| crystal | symmetry | system | functional | calculated bandgap of the fault-free crystal [eV] |
|---|---|---|---|---|
| silicon carbide | F-43m | (111) intrinsic stacking fault, spacing between periodic images d = 50 Å | HSE06 on r²SCAN geometries | 2.226 |